Calculated properties

Ca3Ru2O7 (001) surface (P2/c), terminated by O (out of CaO) over Ca (out of CaO), O, RuO, CaO, RuO, O, CaO, CaO and O / r2SCAN meta-GGA / half the trace of the surface stress tensor (tensile positive): 0.6 N/m
Ba2CaOsO6 (110) surface (Fm-3m), terminated by 2 O over Ba2CaOsO2 / r2SCAN meta-GGA / half the trace of the surface stress tensor (tensile positive): 0.1 N/m
NdNi2Sn2 (100) surface (P4/nmm), terminated by NdNi2Sn2 over NdNi2Sn2 / r2SCAN meta-GGA / half the trace of the surface stress tensor (tensile positive): 2.0 N/m
La6P5F (131) surface (C2/m), terminated by La6P5F over La6P5F / r2SCAN+rVV10 / half the trace of the surface stress tensor (tensile positive): 0.7 N/m
ordered Sc4.5Al1.5N (0001) surface (P-3m1), terminated by Sc3Al over N, Sc3Al and N / r2SCAN meta-GGA / half the trace of the surface stress tensor (tensile positive): 1.2 N/m
ordered TiGe1.5Si0.5 (130) surface (C222_1), terminated by Ti2Ge3Si over Ti2Ge3Si / r2SCAN meta-GGA / half the trace of the surface stress tensor (tensile positive): 1.0 N/m
Sc2Pt3Si2 (010) surface (Pbam), terminated by Sc over Si / r2SCAN meta-GGA / half the trace of the surface stress tensor (tensile positive): 1.0 N/m
Mo3S4 (R-3), (10-11) surface, ending in S over MoS / r2SCAN meta-GGA / half the trace of the surface stress tensor (tensile positive): -0.9 N/m
orthorhombic MoB (010) surface, terminated by B over Mo / r2SCAN meta-GGA / half the trace of the surface stress tensor (tensile positive): 3.5 N/m
ullmannite (NiSbS), (110) slab, terminated by S over Ni / r2SCAN meta-GGA / half the trace of the surface stress tensor (tensile positive): 1.7 N/m
Ti5Si4 (001) surface (Pnma), terminated by 4 Ti over Si / r2SCAN meta-GGA / half the trace of the surface stress tensor (tensile positive): 0.8 N/m
NdCuW2O8 (-111) surface (P-1), terminated by O over O and O / r2SCAN meta-GGA (remark: 4f levels left out) / half the trace of the surface stress tensor (tensile positive): 1.9 N/m
UCu4Ag (F-43m), (110) surface, ending in half a plane of Cu over UCu2Ag / r2SCAN meta-GGA / half the trace of the surface stress tensor (tensile positive): 1.0 N/m
Tl6SCl4 (100) surface (P4/mnc), terminated by Tl (out of TlCl2) over 2 Cl (out of TlCl2) and Tl / r2SCAN+rVV10 / half the trace of the surface stress tensor (tensile positive): -0.3 N/m
Sc3MgIn4 (114) surface (I4/mmm), terminated by Sc3MgIn4 over Sc3MgIn4 / r2SCAN meta-GGA / half the trace of the surface stress tensor (tensile positive): 1.2 N/m
Sc2ZrO (100) surface (Cmmm), terminated by Sc2ZrO over Sc2ZrO / r2SCAN meta-GGA / half the trace of the surface stress tensor (tensile positive): 2.1 N/m